formula & symmetry & method & result & measured \\
\hline
monoclinic Li4FeAsO6 & C2 & r²SCAN+U shifted to the HSE06 gap & static refractive index n(0) 1.88; clamped-ion dielectric permittivity ε(∞) 3.54; n(589 nm) 1.92; birefringence in the long-wavelength limit 0.080; birefringence Δn at 589 nm 0.092; Abbe value 30 & - \\
triclinic Ac2BiIrO8 & P-1 & r²SCAN shifted to the HSE06 gap & static refractive index n(0) 2.26; clamped-ion dielectric permittivity ε(∞) 5.10; n(589 nm) 2.47; birefringence in the long-wavelength limit 0.372; birefringence Δn at 589 nm 0.517; direct-transition absorption onset at α = 1 × 10⁴ cm⁻¹ 2.25 eV & - \\
monoclinic LiSr3MoO6 & C2/c & r²SCAN+U shifted to the HSE06 gap & static refractive index n(0) 2.08; clamped-ion dielectric permittivity ε(∞) 4.34; n(589 nm) 1.94; birefringence in the long-wavelength limit 0.066; birefringence Δn at 589 nm 0.314; direct-transition absorption onset at α = 1 × 10⁴ cm⁻¹ 1.78 eV & - \\
CsKPbCl6 & P312 & r²SCAN+rVV10 shifted to the HSE06 gap & static refractive index n(0) 1.67; clamped-ion dielectric permittivity ε(∞) 2.80; n(589 nm) 1.73; birefringence in the long-wavelength limit 0.005; birefringence Δn at 589 nm 0.003; Abbe value 15 & - \\
monoclinic Tl3Y2NpTe6 & C2/m & r²SCAN+rVV10 shifted to the HSE06 gap & static refractive index n(0) 2.96; clamped-ion dielectric permittivity ε(∞) 8.74; n(589 nm) 3.74; birefringence in the long-wavelength limit 0.014; birefringence Δn at 589 nm 0.622; direct-transition absorption onset at α = 1 × 10⁴ cm⁻¹ 2.08 eV & - \\
triclinic K2Co(H2P2O7)2·2H2O & P-1 & r²SCAN+U shifted to the HSE06 gap & static refractive index n(0) 1.53; clamped-ion dielectric permittivity ε(∞) 2.33; n(589 nm) 1.54; birefringence in the long-wavelength limit 0.048; birefringence Δn at 589 nm 0.049; Abbe value 81 & - \\
monoclinic Ba(N3)Cl & P2_1/m & r²SCAN shifted to the HSE06 gap & static refractive index n(0) 1.85; clamped-ion dielectric permittivity ε(∞) 3.42; n(589 nm) 1.89; birefringence in the long-wavelength limit 0.536; birefringence Δn at 589 nm 0.591; Abbe value 31 & - \\
rock salt TlCl & Fm-3m & r²SCAN+rVV10 shifted to the HSE06 gap & static refractive index n(0) 2.09; clamped-ion dielectric permittivity ε(∞) 4.37; n(589 nm) 2.19; Abbe value 14; direct-transition absorption onset at α = 1 × 10⁴ cm⁻¹ 3.04 eV; calculated onset–gap separation (E_onset − E_gap) 0.02 eV & TlCl (CsCl type, Pm-3m): electronic permittivity 5.1 (infrared reflectivity oscillator fit); TlCl (cubic, Pm-3m): refractive index 2.247 (at 589 nm) \\
rhombohedral Rb3Ag3P2 & R-3m & r²SCAN+rVV10 shifted to the HSE06 gap & static refractive index n(0) 2.61; clamped-ion dielectric permittivity ε(∞) 6.83; n(589 nm) 3.22; birefringence in the long-wavelength limit 0.120; birefringence Δn at 589 nm 0.516; direct-transition absorption onset at α = 1 × 10⁴ cm⁻¹ 2.01 eV & - \\
monoclinic Rb2SbClF6 & C2/m & r²SCAN shifted to the HSE06 gap & static refractive index n(0) 1.43; clamped-ion dielectric permittivity ε(∞) 2.04; n(589 nm) 1.44; birefringence in the long-wavelength limit 0.018; birefringence Δn at 589 nm 0.017; Abbe value 50 & - \\
rhombohedral BaHf(BO3)2 & R-3 & r²SCAN shifted to the HSE06 gap & static refractive index n(0) 1.75; clamped-ion dielectric permittivity ε(∞) 3.07; n(589 nm) 1.77; birefringence in the long-wavelength limit 0.075; birefringence Δn at 589 nm 0.079; Abbe value 58 & - \\
triclinic C18H18ClFeN & P-1 & r²SCAN+rVV10 shifted to the HSE06 gap & static refractive index n(0) 1.83; clamped-ion dielectric permittivity ε(∞) 3.35; n(589 nm) 1.87; birefringence in the long-wavelength limit 0.260; birefringence Δn at 589 nm 0.300; Abbe value 26 & - \\
orthorhombic Cs2ZnBr4 & Pnma & r²SCAN+rVV10 shifted to the HSE06 gap & static refractive index n(0) 1.74; clamped-ion dielectric permittivity ε(∞) 3.03; n(589 nm) 1.77; birefringence in the long-wavelength limit 0.014; birefringence Δn at 589 nm 0.015; Abbe value 35 & - \\
SrRuO4 & I41/amd & r²SCAN shifted to the HSE06 gap & static refractive index n(0) 2.02; clamped-ion dielectric permittivity ε(∞) 4.08; n(589 nm) 2.14; birefringence in the long-wavelength limit 0.141; birefringence Δn at 589 nm 0.151; direct-transition absorption onset at α = 1 × 10⁴ cm⁻¹ 2.67 eV & - \\
monoclinic Ca5ZnO6 & C2/m & r²SCAN shifted to the HSE06 gap & static refractive index n(0) 1.87; clamped-ion dielectric permittivity ε(∞) 3.52; n(589 nm) 1.91; birefringence in the long-wavelength limit 0.002; birefringence Δn at 589 nm 0.002; Abbe value 38 & - \\
YTiSbO6 & P-31c & r²SCAN shifted to the HSE06 gap & static refractive index n(0) 2.00; clamped-ion dielectric permittivity ε(∞) 3.99; n(589 nm) 2.04; birefringence in the long-wavelength limit 0.095; birefringence Δn at 589 nm 0.104; Abbe value 31 & - \\
orthorhombic Ag3PSe4 & Pmn2_1 & r²SCAN shifted to the HSE06 gap & static refractive index n(0) 2.78; clamped-ion dielectric permittivity ε(∞) 7.74; n(589 nm) 3.20; birefringence in the long-wavelength limit 0.031; birefringence Δn at 589 nm 0.220; direct-transition absorption onset at α = 1 × 10⁴ cm⁻¹ 1.72 eV & - \\
orthorhombic Sn7GeO16 & Immm & r²SCAN shifted to the HSE06 gap & static refractive index n(0) 1.94; clamped-ion dielectric permittivity ε(∞) 3.76; n(589 nm) 1.98; birefringence in the long-wavelength limit 0.080; birefringence Δn at 589 nm 0.075; Abbe value 31 & - \\
monoclinic BaAuF6 & C2/m & r²SCAN shifted to the HSE06 gap & static refractive index n(0) 1.71; clamped-ion dielectric permittivity ε(∞) 2.92; n(589 nm) 1.78; birefringence in the long-wavelength limit 0.189; birefringence Δn at 589 nm 0.263; direct-transition absorption onset at α = 1 × 10⁴ cm⁻¹ 2.67 eV & - \\
Li4RaB2N4 & C2/c & r²SCAN shifted to the HSE06 gap & static refractive index n(0) 2.01; clamped-ion dielectric permittivity ε(∞) 4.03; n(589 nm) 2.06; birefringence in the long-wavelength limit 0.138; birefringence Δn at 589 nm 0.154; Abbe value 26 & - \\
tetragonal TlBaNpS4 & I4mm & r²SCAN+rVV10 shifted to the HSE06 gap & static refractive index n(0) 2.71; clamped-ion dielectric permittivity ε(∞) 7.37; n(589 nm) 3.00; birefringence in the long-wavelength limit 0.255; birefringence Δn at 589 nm 0.392; direct-transition absorption onset at α = 1 × 10⁴ cm⁻¹ 1.54 eV & - \\
C12H6Br2Cu2FeN8 & C2/c & r²SCAN+rVV10 shifted to the HSE06 gap & static refractive index n(0) 2.02; clamped-ion dielectric permittivity ε(∞) 4.08; n(589 nm) 2.19; birefringence in the long-wavelength limit 0.280; birefringence Δn at 589 nm 0.419; direct-transition absorption onset at α = 1 × 10⁴ cm⁻¹ 2.49 eV & - \\
Rb2K3RuO6 & C2/m & r²SCAN shifted to the HSE06 gap & static refractive index n(0) 2.41; clamped-ion dielectric permittivity ε(∞) 5.81; n(589 nm) 2.04; birefringence in the long-wavelength limit 0.471; birefringence Δn at 589 nm 0.947; direct-transition absorption onset at α = 1 × 10⁴ cm⁻¹ 1.50 eV & - \\
tetragonal Sr3CoON2 & P4/mmm & r²SCAN shifted to the HSE06 gap & static refractive index n(0) 2.25; clamped-ion dielectric permittivity ε(∞) 5.04; n(589 nm) 2.42; birefringence in the long-wavelength limit 0.200; birefringence Δn at 589 nm 0.211; direct-transition absorption onset at α = 1 × 10⁴ cm⁻¹ 2.73 eV & - \\